First-principles data

At the r2SCAN+rVV10 level, a short-circuited Ru(0001)/Hf0.5Zr0.5O2(111)/Ru(0001) capacitor with a polar Pca2_1 film (6 cation planes thick, ordered alloy, hcp Ru strained to fit the film, abrupt single-domain model, polarization counted from cubic fluorite, with Hf in place of all the outermost cations at its top interface, at the bottom electrode) (remark: this method missed its lab check; includes any change in the interface's bonding) shows a Φ_n(P away from electrode) − Φ_n(P toward electrode) of -0.23 eV and a screening length λ_eff of -0.029 Å.
According to RPBE on r2SCAN+rVV10 geometries, a shorted capacitor of wurtzite Al0.67Sc0.33N (0001) between W(110) electrodes (8 cation planes thick, ordered alloy with zigzag chains of the rarer cation, bcc W strained to fit the film, abrupt single-domain model, with 1/3 N removed for each outermost cation at its top interface, at the bottom electrode) (remark: the same calculation in r2SCAN+rVV10 missed its lab check; includes any change in the interface's bonding) has a Φ_n(P away from electrode) − Φ_n(P toward electrode) of -0.47 eV.
According to spin-polarized r2SCAN+rVV10 on geometries relaxed without spin, a tetragonal P4mm PbZr0.5Ti0.5O3(001) ferroelectric capacitor with Pd(001) electrodes under short-circuit boundary conditions (16 cation planes thick, ending in (Zr,Ti)O2 below and PbO above, ordered alloy, fcc Pd strained to fit the film, single domain, at the bottom electrode) (remark: the same calculation in r2SCAN+rVV10 missed its lab check; sensitive to the k-mesh; sensitive to spin; an interface reacted; includes any change in the interface's bonding) has a Φ_n(P away from electrode) − Φ_n(P toward electrode) of 1.33 eV.
According to PBEsol with a finer k-mesh on r2SCAN+rVV10 geometries, a shorted capacitor of wurtzite Zn0.67Mg0.33O (0001) between Au(111) electrodes (8 cation planes thick, ordered alloy with zigzag chains of the rarer cation, fcc Au strained to fit the film, abrupt single-domain model) (remark: the same calculation in r2SCAN+rVV10 missed its lab check; an electrode reconstructed; a band edge may be pinned at the Fermi level; includes any change in the interface's bonding) has a Φ_n(P away from electrode) − Φ_n(P toward electrode) of 0.48 eV.
According to LDA on r2SCAN+rVV10 geometries, a short-circuited Mo(110)/wurtzite Ga0.67Sc0.33N(0001)/Mo(110) capacitor (8 cation layers, ordered zigzag-chain alloy, bcc Mo electrodes lattice-matched to the film, monodomain) (remark: the same calculation in r2SCAN+rVV10 missed its lab check; the electrode is strained by up to 5.2%; an interface reacted; includes any change in the interface's bonding) has a Φ_n(P away from electrode) − Φ_n(P toward electrode) of -0.10 eV.
According to PBEsol on r2SCAN+rVV10 geometries, an orthorhombic (Pca2_1) Hf0.5Zr0.5O2(001) ferroelectric capacitor with O-terminated IrO2(100) electrodes at zero bias (8 cation planes thick, ordered alloy, rutile IrO2 strained to fit the film, abrupt single-domain model, polarization counted from cubic fluorite, with 1/2 N added for each outermost cation at its top interface, at the top electrode) (remark: the same calculation in r2SCAN+rVV10 missed its lab check; an electrode reconstructed; includes any change in the interface's bonding) has a Φ_n(P away from electrode) − Φ_n(P toward electrode) of 0.21 eV.
According to LDA on r2SCAN+rVV10 geometries, a tetragonal P4mm PbTiO3(001) ferroelectric capacitor with Al(001) electrodes under short-circuit boundary conditions (16 cation planes thick, ending in TiO2 below and PbO above, fcc Al strained to fit the film, abrupt single-domain model, at the top electrode) (remark: the same calculation in r2SCAN+rVV10 missed its lab check; carriers spilled into the film in r2SCAN+rVV10, so barriers and fields reflect a pinned band edge, not the interface; an electrode reconstructed; sensitive to the k-mesh; includes any change in the interface's bonding) has a Φ_n(P away from electrode) − Φ_n(P toward electrode) of -0.03 eV.
According to PBEsol with a finer k-mesh on r2SCAN+rVV10 geometries, an orthorhombic (Pca2_1) Hf0.5Zr0.5O2(001) ferroelectric capacitor with Ta-terminated TaN(111) electrodes at zero bias (8 cation planes thick, ordered alloy, rock-salt TaN strained to fit the film, abrupt single-domain model, polarization counted from cubic fluorite, with 1 O added for each outermost cation at its top interface, at the top electrode) (remark: the same calculation in r2SCAN+rVV10 missed its lab check; an electrode reconstructed; includes any change in the interface's bonding) has a Φ_n(P away from electrode) − Φ_n(P toward electrode) of 0.09 eV.